WS2, 2D sheet; GGA-PBEsol; EA 3.80 eV
Cr2I5Br, sheet; vdW-DF2; largest atomic spin magnetic moment 2.943 Bohr magnetons
MgZn7O8 in Amm2, N substituting for O (site 3 of 5), 4.17% N; GGA-PBEsol; total spin magnetic moment of the cell 1 Bohr magnetons; largest atomic spin magnetic moment 0.301 Bohr magnetons
3C-SiC(110), 9.2 Å film with H-terminated surfaces; PBE0@PBE; EA 2.47 eV
InGaSe2 in P3m1, trigonal, 2D sheet, 3-layer slab; LDA+SOC (remark: doubtful); ionisation energy 5.50 eV
In2GaAlO6 in Cm, monoclinic; r²SCAN; electron effective mass m* 0.25 m_0
Hf4N3(100) in I4/mmm, tetragonal, d_slab = 4.5 Å; r²SCAN; electronic density of states near the Fermi level (within about 0.2 eV) 0.421 states/eV per atom
AgAlCl4 in C2/m; PBE+D3(BJ); hole effective mass (harmonic mean over directions) 3.042 m_0; Voigt–Reuss–Hill shear modulus 8.95 GPa; Hill Young's modulus EH 23.45 GPa
HfTiSi4 in Amm2, orthorhombic, neutral Si-on-Hf antisite defect, 30-atom supercell; rev-vdW-DF2; electronic density of states near the Fermi level (within about 0.4 eV) 0.285 states/eV per atom
Ga3AlS6 in Cm, monoclinic, neutral Ga vacancy (site 3 of 3), 30-atom supercell; PBE+D3(BJ); total spin magnetic moment of the cell 0.999 Bohr magnetons; largest atomic spin magnetic moment 0.223 Bohr magnetons
IrNi2Cu(110) in Pmmm, orthorhombic, d_slab = 8.5 Å; optB86b-vdW (remark: doubtful); work function φ 5.38 eV
Ti2HfCN2 in Imm2, orthorhombic, neutral Ti vacancy (site 2 of 2), 30-atom supercell; GGA-PBEsol; avg. 1NN radial relaxation around the defect (+ outward, − inward) 0.106 angstrom; largest displacement magnitude among host-lattice atoms 0.137 angstrom
CaMgCr4O8 in F-43m, cubic; rigid-ion Morse (force field) (remark: not the ground state); Voigt–Reuss–Hill shear modulus 45.17 GPa; Hill Young's modulus EH 124.6 GPa; highest Γ-point phonon frequency of the simulation cell 931.7 cm^-1; enthalpy of mixing ΔH_mix from the Fd-3m end members MgCr2O4 and CaCr2O4 28.78 meV atom⁻¹; Voigt-Reuss-Hill Poisson ratio ν_VRH 0.380; polycrystalline P-wave velocity 7.484 km/s
GeSi3O8 in Cmmm, B substituting for Si (site 2 of 2), 1 in 6; GGA-PBE; unit cell dimension a 6.149 angstrom; lattice parameter b 6.213 angstrom; c lattice constant 5.430 angstrom; average distance from the dopant site to its 6 nearest neighbors 1.957 angstrom; change in average atomic volume 2.315 %
WMoSi4(010) in Cmmm, orthorhombic, d_slab = 15.8 Å; GGA-PBEsol; work function φ 4.60 eV
WGeSi in I4mm, tetragonal; GGA-PBE (remark: without LO-TO splitting); top zone-centre optical mode 358 cm^-1